compound & symmetry & theory & remark & result \\
\hline
Pr3NbO7 & Cmcm & r²SCAN & - & formation energy -3.47 eV per atom \\
Zn$_2$BiSbO$_6$ & R3, rhombohedral & r2SCAN shifted to the HSE06 gap & - & refractive index at long wavelengths 2.09; electronic permittivity 4.35; refractive index at 589 nm 2.15; birefringence at long wavelengths 0.017; birefringence at 589 nm 0.024; Abbe number 22 \\
CoAc$_2$CeO$_6$ & P2$_1$/c, monoclinic & r2SCAN+U & - & electron density of states mass 32 m_e; effective density of conduction states at 300 K 4.6e+21 per cm³; distance to the next conduction band of its spin 0.02 eV; hole mass 1.9 m_e; hole density of states mass 2.0 m_e; effective density of valence states at 300 K 7e+19 per cm³ \\
Sc4SiCSb & Cmcm & r²SCAN & - & states at the Fermi level per eV per atom of its element (Sc 3d) 1.08; states at the Fermi level per eV per atom of its element (Si 3p) 0.094; states at the Fermi level per eV per atom of its element (C 2p) 0.049; states at the Fermi level per eV per atom of its element (Sb 5s) 0.007; states at the Fermi level per eV per atom of its element (Sb 5p) 0.048 \\
spinel FeYb$_2$S$_4$ & - & r²SCAN & - & states at Fermi level with spin-orbit coupling 1.45 per eV per atom \\
RuNiSr$_2$O$_6$ & Fm$\bar{3}$m, cubic & r2SCAN+U & - & interband ε2 (3 eV) 4.0; interband ε2 (5 eV) 3.9 \\
La5Ga2Sb & I4/mcm & r²SCAN & - & net spin moment (with spin-orbit coupling) 0.34 μB per formula unit \\
Zn$_3$AuSr & I4mm, tetragonal & r²SCAN & - & unscreened plasma energy of free electrons 5.79 eV; least unscreened plasma energy over polarisations 4.70 eV; lowest plasmon 10.20 eV; plasmonic quality −ε1/ε2 at 633 nm 1.3; sunlight absorbed by an opaque piece 25 %; daylight through a 10 nm film 30 % \\
C$_6$H$_8$N$_2$O & P2$_1$/c, monoclinic & r2SCAN+rVV10 & - & formation energy -0.20 eV per atom \\
Cs2InGaBr6 & Fm-3m & r2SCAN+rVV10 & - & nearest neighbours (In–Br) 2.69 Å; nearest neighbours (Ga–Br) 2.89 Å; nearest neighbours (Cs–Br) 3.95 Å \\
GdBaLiO$_3$ & Cmcm, orthorhombic & r²SCAN & - & volume 15.1 Å³ per atom \\
Sc$_4$BBrCl$_4$ & C2/m, monoclinic & r²SCAN & - & volume 21.5 Å³ per atom \\
YDyRb$_2$Te$_4$ & P2/m, monoclinic & r2SCAN+rVV10 & - & electron effective mass 0.51 electron masses \\
LiCe2Ag3S6 & C2/m & r²SCAN & - & volume 21.0 Å³ per atom \\
NpAgYS$_4$ & Imma, orthorhombic & r2SCAN+rVV10 & - & distance to the next valence band of its spin 0.00 eV \\
Zr$_3$Se & I$\bar{4}$, tetragonal & r²SCAN & - & nearest neighbours (Zr–Se) 2.76 Å \\
ordered Sn$_{0.25}$Ge$_{0.75}$Se & Pmn2$_1$, orthorhombic & r2SCAN+rVV10 & - & volume 30.4 Å³ per atom \\
PuClF & P$\bar{6}$m2, hexagonal & r²SCAN & - & hole mass (along c) 8.2 m_e \\
OsK$_5$O$_6$ & C2/m, monoclinic & r²SCAN & - & electron density of states mass 10 m_e; effective density of conduction states at 300 K 8.1e+20 per cm³; distance to the next conduction band of its spin 0.00 eV; hole mass 17 m_e; hole density of states mass 16 m_e; effective density of valence states at 300 K 1.6e+21 per cm³ \\
NbVW4Mo2 & P-4m2 & r²SCAN & metallic, and in good metals electrons carry most of the heat & bulk over shear modulus 2.26; longitudinal sound speed 5.55 km/s; transverse sound speed 2.93 km/s; mean sound speed 3.27 km/s; Debye temperature 389 K; minimum lattice thermal conductivity 1.0 W/(m K) \\
Ni$_2$BiSe$_3$ & P$\bar{3}$m1, trigonal & r²SCAN & - & states at the Fermi level 0.44 per eV per atom \\
CaMg3Au2 & Pmc21 & r²SCAN & - & absorption of a small sphere in water (400 to 700 nm) 18 μm²/μm³; absorption of a small sphere in water (700 to 1350 nm) 3.6 μm²/μm³ \\
AgKSeF$_6$ & P312, trigonal & r²SCAN & - & energy above hull 101 meV/atom; cohesive energy 3.18 eV/atom; density 3.53 g/cm³ \\
Ag$_6$YSi$_2$ & P4/mmm, tetragonal & r²SCAN & - & formation energy -0.20 eV per atom \\